First-principles data

GGA-PBEsol predicts that cubic Rb2AcOsO6 (space group Fm-3m, cubic) has a Poisson's ratio from the Hill-averaged bulk and shear moduli of 0.310, a longitudinal sound velocity v_l (polycrystalline) of 4.984 km s⁻¹, a transverse acoustic velocity v_T in polycrystalline form of 2.614 km s⁻¹ and a θ_D^el of 343.6 K.
r2SCAN meta-GGA gives the F(O) defect (next to 3 Ir) in rhombohedral TiIr3O8 (space group R-3, rhombohedral) (1 in 16) an energy of substitution of 0.02 eV.
r2SCAN meta-GGA gives the neutral V(Al) defect in johachidolite (CaAlB3O7) (48-atom cell) a net spin magnetic moment per cell of 3 Bohr magnetons and a largest atomic spin magnetic moment of 0.590 Bohr magnetons.
GGA-PBEsol gives the neutral Ga(Al) defect (next to 1 N) in monoclinic Ga3Al3NAs5 (space group Pm, monoclinic) (24-atom cell, from the pure elements) a formation enthalpy of 0.59 eV.
HISS gives the neutral V(As) defect (next to 6 Ir and 3 Zr) in trigonal ZrIrAs (space group P31m, trigonal) (27-atom cell) a DOS within ~0.4 eV of E_F of 0.247 states/eV per atom.
GGA-PBEsol predicts that the Ga(Pb) defect in orthorhombic UPbO4 (space group Pbcm, orthorhombic) (1 in 4) has a lattice parameter a of 5.582 Å, a b-axis lattice constant of 7.927 Å, a unit cell dimension c of 8.250 Å, an average distance from the dopant site to its 3 nearest neighbors of 1.788 Å and a relative variation of the volume per atom of 1.089 %.
HISS gives a (110) slab of tetragonal Au2GaSb (space group I-42d, tetragonal) (9.6 Å film) (remark: doubtful: the cell's symmetry or starting geometry may have kept it from a lower structure) a work function φ of 4.84 eV.
r2SCAN-L predicts that Al substituting for Si (site 5 of 7) in GeSi15 (space group R3) (1 in 30) (remark: doubtful: it includes the strain energy of another functional's geometry) has an energy of substitution of 0.31 eV.